Formula  Space group  System  Functional  Remark  Result
Al interstitial in a-Al3O3N  -  charge state q = +3, electron chemical potential at midgap, average over the cells' most stable sites  PBEsol on r2SCAN geometries  not checked against measurements; a learned potential made the glass; the glass settled further in some cells  E_sol (ref. bulk Al) -0.82 eV; dissolution energy with respect to a free Al atom -4.63 eV
CH3 adsorbate on Al3Ta(110), Al-terminated  -  -  rev-vdW-DF2  this method missed its lab check on binding energies  harmonic-oscillator adsorption free energy at 10 Pa, 200 °C -0.99 eV; harmonic-oscillator adsorption free energy at 10 Pa, 300 °C -0.77 eV; harmonic-oscillator adsorption free energy at 10 Pa, 400 °C -0.55 eV
[1-210](20-21) symmetric tilt GB (tilt axis, then GB plane) in hcp Zr  -  -  r2SCAN + Landauer transport  this method missed its lab check  resistance–area product (RA) 1.82 fΩ m²; average electron reflection coefficient 47.0 %; area-normalised Landauer conductance, G/A 0.2588 ×10¹⁵ S/m²
amorphous In-Ga-Zn oxide (In:Ga:Zn = 5:1:3)  -  O atom (bonded to 2 In and 1 Ga; 2.43 Å from the defect) at an O vacancy holding two H (charge 0; as two H on metals; the missing O was bonded to 3 In and 1 Ga; nearest metals Ga at 1.9 Å, In at 2.3 Å, In at 2.3 Å, In at 2.4 Å and In at 3.5 Å)  LAK on r2SCAN geometries  such values missed their lab check; a learned potential made the glass  electric quadrupole coupling constant C_Q of the O-17 nucleus 4.85 MHz
a Si dangling bond (backed by three N) near the interface of Si3N4 on the polar faces of GaN  -  5.1 Å into the amorphous Si3N4 from interface 2, the N face, (000-1), of GaN against Si3N4, total charge 0, reaction: Si-H + HF → Si-F + H2  r2SCAN + transition-state theory with a kT/h prefactor  one path at one site in one model; not checked against measurements  log₁₀ of the forward reaction rate (s⁻¹) including zero-point energy at 125 °C -6.9; log₁₀ of the forward reaction rate (s⁻¹) including zero-point energy at 400 °C 1.4; common logarithm of the zero-point-corrected back-reaction rate in s⁻¹ at 125 °C 5.2; common logarithm of the zero-point-corrected back-reaction rate in s⁻¹ at 400 °C 8.6
isolated neutral V–Zn diatomic system  -  for the lowest-energy unrestricted determinant found  scalar-relativistic r2SCAN  -  number of unpaired electrons (nα − nβ) at r = 2 Å 5; number of unpaired electrons (nα − nβ) at r = 2.2 Å 5; number of unpaired electrons (nα − nβ) at r = 2.4 Å 5
the gas-phase reaction CuCl2 → CuCl + Cl  -  -  r2SCAN-D4//PBE0-D3(BJ)  -  BDE_298 309.2 kJ/mol
clean monoclinic ZrO2(-111) surface  -  reaction Zr* + 4 Hacac(g) → Zr vacancy holding 4 H + Zr(acac)4(g) at a top Zr atom (originally bonded to 6 O), 1.33 nm^2 surface supercell  rev-vdW-DF2//r2SCAN+rVV10  r2SCAN+rVV10 missed its lab check on which materials etch  overall reaction energy per atom removed -1.99 eV
reaction Ti(Cp)* → Ti(cyclo[CCHCHCHCH])* + H* on Si-terminated C49-TiSi2(021) (axes a < c < b)  -  -  harmonic transition-state theory on RPBE//rev-vdW-DF2  -  log10 k_fwd (s⁻¹) at 200 °C -10.0; log10 k_fwd (s⁻¹) at 300 °C -6.1; log10 k_fwd (s⁻¹) at 400 °C -3.3; log₁₀(k_−1/s⁻¹), reverse step, per site with θ = 1 for each reacting adsorbate, T = 300 °C -0.1
tetragonal YRu2Si2  No. 139  structure optimized with r2SCAN  r2SCAN+SOC  -  average Fermi velocity 5.94 ×10⁵ m/s
non-crystalline SiO2 with 4.1 surface OH groups per square nanometer  -  reaction Ru(tmm)(CO)3 → Ru(tmm)(CO)2* + CO (Ru(tmm)(CO)3 = tricarbonyl(trimethylenemethane)ruthenium) at a full inhibitor layer of 2,2,6,6-tetramethyl-3,5-heptanedione (enol) (bound by Hthd + OH* → C11H19O2* + H2O; 1.4 per nm²), simulation cell cross-section 1.45 nm²  r2SCAN+rVV10  not checked against measurements; one patch of a glass that a learned potential made; the reference layer relaxed to a lower form; the slab has a lower form  reaction energy from the separated reactants to the adsorbed products 1.22 eV
isolated neutral Ar–Tc diatomic system  -  lowest potential curve found, separated-atom asymptote set to zero  scalar-relativistic r2SCAN  not checked against measurements; r2SCAN's free Tc atom has a configuration that isn't the lowest in CCSD(T)  interatomic potential at 1.5 Å 15.71 eV; interatomic potential at 1.6 Å 10.67 eV; interatomic potential at 1.8 Å 5.107 eV; interatomic potential at 2 Å 2.647 eV; interatomic potential at 2.2 Å 1.259 eV; interatomic potential at 2.4 Å 0.612 eV
reactant complex (RC) for gas-phase formation of MoO(OSiCl(OSiH3)2)Cl3 from MoOCl4 and Si(O)(OSiH3)2  -  singlet; second reactant: a molecular model of a silanone, which is an Si=O; surface modeled: silica  PBE0-D3(BJ)//ωB97X-D3(BJ)  not checked against measurements  H_rel (298 K, separated reactants as zero) -71.5 kJ/mol
bixbyite In2O3  Ia-3  Al on In's site, on the In site with 6 O neighbours at a mean 2.19 Å, net spin 1 μB at charge +1 and 0 μB at charge 0, in a metastable form at charge 0  HISS  the carrier changes its orbital on the way; the host also self-traps holes; such barriers missed their lab check, and real ones can be far lower  hole capture barrier from Marcus theory (initial charge state 0) 0.03 eV
bare TiN(100) slab  -  reaction Ru(dmbd)(CO)3 → Ru(dmbd)(CO)2* + CO* (Ru(dmbd)(CO)3 = tricarbonyl(2,3-dimethylbutadiene)ruthenium) at a full inhibitor layer of butanethiol (bound by BuSH → C4H9S* + ½ H2; 5.6 per nm²), less one molecule per cell,, simulation cell cross-section 1.78 nm²  optB88-vdW//r2SCAN+rVV10  not checked against measurements; a spectator ligand has slipped on or left its metal; other bonds change too; the inhibitors move aside, over an unknown barrier; the reference layer relaxed to a lower form  reaction energy from the separated reactants to the adsorbed products 1.83 eV
HfO2 on Ge(001)  -  O atom (bonded to 2 Ge at 1.83 to 1.84 Å and 1 Hf at 2.17 Å; 0.4 Å into the Ge from the interface) in a stack  HSE06 hybrid DFT  one small model of the interface  oxygen partial atomic charge (IAO scheme, ground state) -0.80 e